{"compound": "Zr5Al2SiN", "space_group": "C2/m", "method": "GGA-PBEsol", "square-wire resistivity ρ (w = 8 nm, T = 300 K) [uOhm cm]": 126.4}
{"compound": "Rh3Sn2Bi", "space_group": "P-62m", "method": "GGA-PBEsol", "square-wire resistivity ρ (w = 8 nm, T = 300 K) [uOhm cm]": 11.4}
{"compound": "Zr3B4S", "space_group": "P6_3/mmc", "method": "GGA-PBEsol", "square-wire resistivity ρ (w = 8 nm, T = 300 K) [uOhm cm]": 32.0}
{"compound": "V2Mo3", "space_group": "R-3m", "system": "spin-orbit: if heavy", "method": "r²SCAN", "square-wire resistivity ρ (w = 8 nm, T = 300 K) [uOhm cm]": 16.4}